Computed values

Within HSE06@PBE, Bi at the Sb position (Bi<sub>Sb</sub>) in a sheet of SnSb<sub>2</sub>Te<sub>4</sub> (site fraction 1/8) is found to have an ionization energy of 5.03 eV. ordered In0.25Ga0.25Al0.5N (100) (space group #82) (slab thickness = 11.5 Å) was studied in PBE, where its ionization energy equals 4.75 eV. Within PBE, the (0001) surface of corundum-type diindium trioxide (9.7 Å thin film) is found to have an ionization energy of 6.51 eV. Measurements on In2O3 (Ia-3) find an ionisation energy of 8.15 eV. The (001) surface of rocksalt lead monotelluride (16.1 Å thin film) was studied in r2SCAN, where its ionization energy equals 4.64 eV. As measured, PbTe (Fm-3m) has an ionisation energy of 5 eV (photoemission threshold). Within HSEsol, the (100) surface of tetragonal hafnium titanate (space group I-4m2, No. 119) (7.8 Å thin film) is found to have an ionization energy of 7.96 eV. An ultrathin sheet of monoclinic BiSbTe<sub>3</sub> (space group P2/m, No. 10) (2 monolayers) was studied in PBE+D3, where its ionization energy equals 4.20 eV. Within B3LYP, an ultrathin sheet of 2H-stannic sulfide (space group P-3m1, No. 164) (1L nanosheet) is found to have an ionization energy of 7.48 eV. When SnS2 (P-3m1) is measured, the ionisation energy is 6.44 eV (single crystal, 300 K, slight surface contamination, possible band bending, XPS). Within WC, the (100) surface of tetragonal Sr<sub>2</sub>GaSbO<sub>6</sub> (space group I4/m, No. 87) (11.0 Å thin film) is found to have an ionization energy of 5.84 eV. Within PBE, the (110) surface of orthorhombic tridymite (silicon(IV) oxide) (space group C222<sub>1</sub>, No. 20) (4.4 Å thin film) is found to have an ionization energy of 8.34 eV. Experimentally, SiO2 (amorphous) has an ionisation energy of 9.4 eV. The (0001) surface of hexagonal SiSn (space group P-6m2, No. 187) (21.1-Å-thick slab passivated with hydrogen) was studied in PBE, where its ionization energy equals 4.38 eV. Within PBE+D3, the (001) surface of rocksalt magnesium monoxide (12.6 Å thin film) is found to have an ionization energy of 5.07 eV. In the lab, MgO (Fm-3m) shows an ionisation energy of 9.1 eV (UPS). Within MS2, the (110) surface of cubic trisodium bismuthide (space group Fm-3m, No. 225) (5.4 Å thin film) is found to have an ionization energy of 2.97 eV. Within PBE+D3(BJ), an ultrathin sheet of trigonal SnSSe (space group P-3m1, No. 164) (3 monolayers) (remark: doubtful) is found to have an ionization energy of 6.31 eV. Within vdW-DF2, the (010) surface of monoclinic Ge<sub>3</sub>Sn (space group P2<sub>1</sub>/m, No. 11) (8.2-Å-thick slab passivated with hydrogen) is found to have an ionization energy of 4.98 eV. The (100) surface of orthorhombic Ga<sub>3</sub>N<sub>2</sub>As (space group Imm2, No. 44) (5.1 Å thin film) was studied in LDA, where its ionization energy equals 5.40 eV. The (010) surface of orthorhombic In<sub>2</sub>AlAsSb<sub>2</sub> (space group Imm2, No. 44) (19.8 Å thin film) was studied in HSE06@PBE, where its ionization energy equals 4.83 eV. The (100) surface of rutile tin(IV) oxide (12.1 Å thin film) was studied in PBE, where its ionization energy equals 8.00 eV. In the lab, SnO2 (P42/mnm) shows an ionisation energy of 8.6 eV. The (11-20) surface of CdZnSeTe (space group P3m1) (6.5 Å film) was studied in HSE06@PBE, where its ionization energy equals 6.16 eV. An ultrathin sheet of InGa<sub>5</sub>S<sub>6</sub> was studied in HSE06@PBE (remark: doubtful), where its ionization energy equals 6.81 eV. The (10-10) surface of trigonal NaLi<sub>2</sub>H<sub>3</sub> (space group P-3m1, No. 164) (10.5 Å thin film) was studied in LDA, where its ionization energy equals 3.52 eV. Within PBE, the (11-20) surface of trigonal CdSiCTe (space group P3m1, No. 156) (7.7 Å thin film) is found to have an ionization energy of 4.52 eV. The (11-20) surface of rhombohedral Y<sub>2</sub>ScAlO<sub>6</sub> (space group R-3, No. 148) (10.9 Å thin film) was studied in PBEsol, where its ionization energy equals 6.03 eV. Within PBEsol, an ultrathin sheet of BiSbSeTe<sub>2</sub> (remark: doubtful) is found to have an ionization energy of 5.16 eV. The (110) surface of half-Heusler TiNiSi (3.9 Å thin film) was studied in PBEsol, where its ionization energy equals 4.16 eV.